Calculated properties

RaHfS<sub>3</sub> in #140 / r²SCAN+rVV10 / net spin moment 0.00 μB per atom
Ca<sub>3</sub>MgTiN<sub>4</sub> in #52 / r²SCAN / net spin moment 0.00 μB per atom
SrPd<sub>2</sub>Cd<sub>2</sub> in #139 / r²SCAN / net spin moment 0.00 μB per atom
HfTiO<sub>4</sub> in #115 / r²SCAN / net spin moment 0.00 μB per atom
SnNbS<sub>2</sub> in #194 / r²SCAN / net spin moment 0.00 μB per atom
double perovskite Ba<sub>2</sub>YSbO<sub>6</sub> in #225 / GGA-PBEsol / net spin moment 0.00 μB per atom
CsCl-type CuBe / GGA-PBE / net spin moment 0.00 μB per atom
MnBe3 in P63/mmc / r²SCAN / net spin moment 0.62 μB per atom
La3Ac3B2N7 in Cm / r²SCAN+rVV10 / net spin moment 0.00 μB per atom
ZrO(C<sub>4</sub>O<sub>4</sub>) in #6 / r²SCAN+rVV10 / net spin moment 0.00 μB per atom
cubic KCaF<sub>3</sub> / r²SCAN / net spin moment 0.00 μB per atom
GeSi in #186 / r²SCAN / net spin moment 0.00 μB per atom
Pt<sub>3</sub>HgIn<sub>2</sub> in #187 / r²SCAN+rVV10 / net spin moment 0.00 μB per atom
MgPd<sub>2</sub>Sn<sub>2</sub> in #115 / r²SCAN / net spin moment 0.00 μB per atom
Ru2CuSb in Fm-3m / r²SCAN+rVV10 / net spin moment 0.00 μB per atom
LiMoO<sub>3</sub> in #2 / r²SCAN / net spin moment 0.00 μB per atom